Simulation summary

According to rev-vdW-DF2, the reaction MoH2(EtCp)2* → MoH2(cyclo[C(CHCH3)CHCHCHCH])(EtCp)* + H* on Mo(110) precovered with 9.1 H per nm² (A = 1.75 nm²) (remark: this method missed its lab check on clean surfaces' barriers) has an energy of the activated complex relative to the reactant in the gas phase of -3.75 eV and a ΔE$_a$,app (covered − clean), with gas-phase reference states of 0.72 eV.
At the r2SCAN+rVV10//rev-vdW-DF2 level, the reaction AlH2(EtCp)* → AlH(EtCp)* + H* on Al/Ru-terminated RuAl(110) (remark: the same calculation in rev-vdW-DF2 missed its lab check; the slab's lower magnetic state isn't used; the top lies below the separated reactants or products) shows an energy of the activated complex relative to the reactant in the gas phase of -4.89 eV.
At the optB88-vdW//rev-vdW-DF2 level, the reaction Ru(acac)2(CO)$_2$* → Ru(acac)(CO)$_2$* + acac* on Ru(0001) precovered with 12.6 Si per nm² (1.59 nm² cell, acac: acetylacetonate) (remark: the same calculation in rev-vdW-DF2 missed its lab check on clean surfaces' barriers; the layer has a lower arrangement that the search missed; the search may have missed a lower arrangement of the layer; the path may rise further; only an estimate, as no saddle converged) shows an energy of the activated complex relative to the reactant in the gas phase of -0.45 eV.
According to optB88-vdW//rev-vdW-DF2, the reaction AlI3* → AlI2* + I* on Al-terminated Al3Ta(110) precovered with 7.2 Br per nm² (1.4 nm² cell) (remark: the same calculation in rev-vdW-DF2 missed its lab check on clean surfaces' barriers; the layer has a lower arrangement that the search missed; the surface itself rearranges; counts from the reactant's rearranged layer; may include a further rebuilding of the surface; any barrier to entering the layer is left out) has an energy of the activated complex relative to the reactant in the gas phase of -0.57 eV.
According to RPBE//rev-vdW-DF2, the reaction Ir(C2H4)2(Cp)* → Ir(C2H4)(Cp)* + C2H4* on Ir(211) precovered with 1.6 (Cp) per nm² (A = 1.82 nm²) has an energy of the activated complex relative to the reactant in the gas phase of 1.26 eV.
According to rev-vdW-DF2, SiHCl$_3$* → SiCl$_3$* + H* on Cl-precovered, Si-terminated TaSi$_2$(10$\bar{1}$2) (7.9 Cl/nm²) (A = 1.53 nm²) (remark: this method missed its lab check on clean surfaces' barriers; the surface itself rearranges; counts from the reactant's rearranged layer; the top may be too high, as its layer is in a higher form than the reactant's; may include a further rebuilding of the surface) has an energy of the activated complex relative to the reactant in the gas phase of 1.21 eV.
According to RPBE//rev-vdW-DF2, the surface reaction SiH$_3$Cl* → SiH$_2$Cl* + H* on silicon-terminated NiSi$_2$(111) precovered with 5.2 CH$_2$CHCH$_2$/nm² (A = 1.15 nm²) (remark: the layer has a lower arrangement that the search missed; the surface itself rearranges; the layer rearranges into a higher form than its reference, and a lower one may exist; the search may have missed a lower arrangement of the layer) has an energy of the activated complex relative to the reactant in the gas phase of 2.41 eV and a ΔE$_a$,app (covered − clean), with gas-phase reference states of 1.65 eV.
According to rev-vdW-DF2, the reaction Al(CH3)2Cl* → Al(CH3)Cl* + CH3* on Al/Ni-terminated NiAl(110) precovered with 2.4 dmap per nm² (1.64 nm² cell, dmap: 1-dimethylamino-2-propoxide) (remark: this method missed its lab check on clean surfaces' barriers; the layer has a lower arrangement that the search missed; the barrier may be too high, as the path starts above the reactants' lowest state; the layer rearranges into a higher form than its reference, and a lower one may exist; any barrier to entering the layer is left out) has an energy of the activated complex relative to the reactant in the gas phase of -0.32 eV.
According to RPBE//rev-vdW-DF2, the reaction Cu(P(CH3)3)(acac)* → Cu(acac)* + P(CH3)3* on Al-terminated θ-CuAl2(001) precovered with 5.5 CH3 per nm² (1.83 nm² cell, acac: acetylacetonate) (remark: the saddle has no imaginary mode on a rigid slab; the surface itself rearranges; the layer rearranges into a higher form than its reference, and a lower one may exist; further bonds break past the saddle) has an energy of the activated complex relative to the reactant in the gas phase of 2.43 eV.
At the RPBE//rev-vdW-DF2 level, the reaction Si2Cl6* → 2 SiCl3* on Ni-terminated δ-Ni2Si(100) (axes b < a < c) precovered with 1.9 PF3 per nm² (A = 1.05 nm²) (remark: close to its periodic image, so may depend on the cell's size; any barrier to entering the layer is left out; only an estimate, as no saddle converged) shows an energy of the activated complex relative to the reactant in the gas phase of 2.17 eV.
At the r2SCAN+rVV10//rev-vdW-DF2 level, the reaction Ni(dmap)2* → Ni(CH3N(CH3)CH2C(CH3)O)(dmap)* + H* on Ni/Si-terminated NiSi(111) precovered with 3.9 I per nm² (1.54 nm² cell, dmap: 1-dimethylamino-2-propoxide) (remark: the same calculation in rev-vdW-DF2 missed its lab check on clean surfaces' barriers; the saddle has no imaginary mode on a rigid slab; any barrier to entering the layer is left out) shows an energy of the activated complex relative to the reactant in the gas phase of -1.92 eV.
At the optB88-vdW//rev-vdW-DF2 level, the reaction Rh(cod)(Cp)* → Rh(cyclo[CCH2CH2CHCHCH2CH2CH])(Cp)* + H* on Rh(211) precovered with 11.2 H per nm² (1.78 nm² cell, cod: 1,5-cyclooctadiene) (remark: the same calculation in rev-vdW-DF2 missed its lab check on clean surfaces' barriers; the barrier may be too high, as the path starts above the reactants' lowest state) shows an energy of the activated complex relative to the reactant in the gas phase of -1.08 eV and a ΔE$_a$,app (covered − clean), with gas-phase reference states of 1.57 eV.